Calculated properties

* Rh4IrPt4 (space group I4/mmm), 193Ir Mössbauer spectrum: r2SCAN meta-GGA δIS (Ir, rel. to Ir metal) -0.26 mm/s